Formula; Space group; Method; Result
La2Ag4Zn5; Fmmm; r²SCAN; "electrons per atom (filled shells, Zn 3d) 10; band centre from the Fermi level (filled shells, Zn 3d) -7.44 eV"
Rb2AgInCl6 double perovskite; Fm-3m; r2SCAN+rVV10; "electrons per atom (filled shells, In 5p) 1.4; electrons per atom (filled shells, Cl 3p) 5.6; band centre from the valence band top (filled shells, Cl 3p) -2.43 eV"
Y3Ni2Si4; C2/m; r²SCAN; "electrons per atom (filled shells, Y 4d) 2.1; band centre from the Fermi level (filled shells, Y 4d) -2.47 eV; electrons per atom (filled shells, Ni 3d) 8.9; band centre from the Fermi level (filled shells, Ni 3d) -2.06 eV; electrons per atom (filled shells, Si 3p) 3.1; band centre from the Fermi level (filled shells, Si 3p) -3.06 eV"
C₅H₈Cl₃GaN₂; C2/c, monoclinic; r2SCAN+rVV10; "electrons per atom (filled shells, Ga 4p) 1.0; band centre from the valence band top (filled shells, Ga 4p) -2.86 eV; electrons per atom (filled shells, C 2p) 2.9; band centre from the valence band top (filled shells, C 2p) -4.63 eV; electrons per atom (filled shells, Cl 3p) 5.5; band centre from the valence band top (filled shells, Cl 3p) -1.64 eV"
LaMoON₂; P2₁/c, monoclinic; r²SCAN; "electrons per atom (filled shells, O 2p) 4.9; band centre from the Fermi level (filled shells, O 2p) -4.62 eV; electrons per atom (filled shells, N 2p) 3.9; band centre from the Fermi level (filled shells, N 2p) -4.05 eV"
C₁₀H₁₀CaO₈S₂; P1̄, triclinic; r2SCAN+rVV10; "electrons per atom (filled shells, H 1s) 0.6; band centre from the valence band top (filled shells, H 1s) -6.12 eV; electrons per atom (filled shells, C 2p) 2.9; band centre from the valence band top (filled shells, C 2p) -4.62 eV; electrons per atom (filled shells, O 2p) 4.9; band centre from the valence band top (filled shells, O 2p) -3.73 eV"
Cs₂PtAs; Amm2, orthorhombic; r2SCAN+rVV10; "electrons per atom (filled shells, Cs 5p) 5.9; band centre from the Fermi level (filled shells, Cs 5p) -10.17 eV; electrons per atom (filled shells, Pt 5d) 9.2; band centre from the Fermi level (filled shells, Pt 5d) -2.65 eV; electrons per atom (filled shells, As 4s) 1.7; band centre from the Fermi level (filled shells, As 4s) -10.80 eV"
C₈H₁₂Ag₂FeN₄O₂S₂; P2₁/c, monoclinic; r2SCAN+rVV10; "electrons per atom (filled shells, O 2p) 4.8; band centre from the valence band top (filled shells, O 2p) -4.69 eV; electrons per atom (filled shells, N 2p) 3.7; band centre from the valence band top (filled shells, N 2p) -5.14 eV; electrons per atom (filled shells, H 1s) 0.6; band centre from the valence band top (filled shells, H 1s) -6.59 eV"